Simulation summary

With DFT (PBE), we obtain for TaVNbWO8 (Imm2) (remark: doubtful: it includes the strain energy of another functional's geometry) a ΔE_mix vs. Imm2 Ta2NbWO8 and Imm2 V2NbWO8 of -7.261 meV atom⁻¹.